DFT results

At the r²SCAN level, tetragonal Zr3Ni4Bi2Sb2 (I-42m) shows an E_f of -0.60 eV atom⁻¹.
At the r²SCAN level, orthorhombic Ti2Rh3Pd3 (Pmmm) shows a R(450 nm) of 67 %, a R(550 nm) of 67 %, a R(633 nm) of 64 % and a R(650 nm) of 64 %.
According to r²SCAN, rhombohedral Sc8CSe3S3 (R-3m) has a stiffness coefficient c11 of 166 GPa, a stiffness coefficient c12 of 42.7 GPa, a stiffness coefficient c13 of 53.0 GPa, a stiffness coefficient c33 of 151 GPa, a stiffness coefficient c44 of 68.4 GPa and a stiffness coefficient c14 of -17.4 GPa.
At the r²SCAN shifted to the HSE06 gap level, trigonal CdGeIrO6 (P-31c) shows a real part of the refractive index at 589 nm with the electric field perpendicular to c of 4.07 and an index of refraction along c at a wavelength of 589 nm of 2.91.
At the r²SCAN level, cubic Sc3ZnC (Pm-3m) shows a volume-specific absorption cross-section σ_abs/V of a small sphere in H₂O (400–700 nm) of 13 μm²/μm³ and a volume-specific absorption cross-section σ_abs/V of a small sphere in H₂O (700–1350 nm) of 5.4 μm²/μm³.
At the r²SCAN level, tetragonal MgIr4Zn2Ga (P4/mmm) shows a minimum iridium–gallium bond distance d_min of 2.59 Å, a minimum iridium–zinc bond distance d_min of 2.59 Å and a minimum magnesium–iridium bond distance d_min of 2.65 Å.
At the r²SCAN level, orthorhombic K2TlF5 (Pnma) shows a ΔE_hull of 0.0 meV per atom, a cohesive energy of the solid of 3.62 eV atom⁻¹, a theoretical density of 4.98 g/cm^3 and a formation energy per atom including spin-orbit coupling of -2.580 eV atom⁻¹.
According to HSE, C18H16FNO2 (P21) has a calculated band gap E_g of 3.85 eV.
At the r²SCAN level, triclinic Cu3(P2O7)2 (P-1) shows a bulk modulus B_0 of 40 GPa.
According to r²SCAN, orthorhombic CeOs2B2 (Fddd) has a logarithmic volume derivative of the magnetic moment of 7.90 and a bulk modulus of 186 GPa.
According to r²SCAN, Sc3HfNi8 (R3m) has an average Bader volume per Sc atom of 10.6 Å^3, an average Bader volume per Hf atom of 14.2 Å^3 and an average Bader volume per Ni atom of 14.3 Å^3.
According to r²SCAN+rVV10, triclinic C13H13BrN2O3 (P-1) has an atomic volume of 9.7 Å3/atom.
According to r²SCAN, trigonal Hf6N (P-31m) has a bulk modulus B_0 of 133 GPa.
At the r²SCAN+U+rVV10 level, monoclinic Tl2AgCuBr6 (P2_1/c) shows a Cu quadrupolar coupling constant C_Q (absolute value) of 25.1 MHz and a Cu NQR frequency ν_NQR (highest line) of 12.6 MHz.
According to r²SCAN, tetragonal BaPtCuSb2 (P4/nmm) has an elastic shear modulus of 32.7 GPa, an E of 85.8 GPa, a transverse contraction ratio of 0.31, a theoretical density of 8.81 g/cm^3, a bulk modulus of 76.5 GPa and an A_U of 0.02.
At the r²SCAN level, ScCo4Ru (F-43m) shows a real permittivity ε′ at 633 nm of -3.1 and an ε″(633 nm) of 31.